First-principles data

α-quartz SiO₂ (space group P3₂21), (C_O + Cuᵢ) complex, charge +2, spin 1/2, about C1 symmetry, nucleus: Cu with 2 O at 1.86 to 1.89 Å and 1 C at 2.11 Å, part of the defect, 2.11 Å from the atom with the most spin by PBEsol on HSE06 geometries (remark: not checked against measurements; may be spin-contaminated) => ⁶³Cu quadrupole coupling constant CQ 62.1 MHz